crystal & space group & case & method & remark & result \\
\hline
LaNiZn & P-62m & - & PBE & - & electronic DOS in a window of about ±0.2 eV centered on the Fermi energy 0.724 states/eV per atom \\
GeSe & - & sheet, +3% biaxial strain in its plane & PBEsol & without LO-TO splitting & highest optical phonon frequency at Γ 245 cm⁻¹ \\
AsIn4P2Sb & #115 & under 8 GPa pressure & PBE & - & mean atomic volume 26.0 Å³/atom \\
AlInN4Y2 & #119 & - & PET-MAD-S 1.6 (machine-learned potential) & - & formation energy -1.18 eV per atom \\
Y2Te2Se & - & sheet & LDA & - & E_vac − E_VBM 5.83 eV \\
CHfN5V5 & #156 & (0001) biaxial strain, ε∥ = -3.6%, ε⊥ = 0 & GFN1-xTB (tight binding) & doubtful: it relaxed to a cell whose proportions differ from the given one's by over 8% & total energy per atom referenced to zero strain 27.40 meV/atom; average in-plane normal stress (+ tensile, − compressive) -16.58 GPa \\
NbO6TiV & #8 & - & r2SCAN & - & CBM effective mass 2.15 m_0 \\
Hf3Se8Zr & #10 & - & r2SCAN+D3(BJ) & - & energy relative to the ordered C2/m structure -0.077 meV/atom \\
Ge2SeTe & - & nanosheet, isotropic in-plane strain of +3% & HSE06@PBE & - & electron affinity 3.57 eV \\
TiZn8Zr3 & #160 & - & SCAN & - & electronic DOS in a window of about ±0.4 eV centered on the Fermi energy 0.966 states/eV per atom \\
HfO6Sr2Zr & #123 & - & PBEsol & doubtful & directional harmonic mean hole mass ⟨1/mh*⟩⁻¹ 1.223 m_0 \\
SSe3Ti2 & #156 & using the Sn2SSe3 cell parameters & LDA & doubtful & electronic DOS in a window of about ±0.2 eV centered on the Fermi energy 0.306 states/eV per atom \\
S8Sn3Zr & #166 & - & PBE & - & mean atomic volume 24.5 Å³/atom \\
MgSe2Zn & #156 & - & PBE & - & mean atomic volume 25.2 Å³/atom \\
potassium fluorotitanate (K2TiF6) & #164 & - & HSE03 & - & calculated direct band gap 6.711 eV \\
C5Ta3Ti2 & #12 & ε_[010] = -0.75%, uniaxial & AM05 & - & electronic DOS in a window of about ±0.2 eV centered on the Fermi energy 0.305 states/eV per atom \\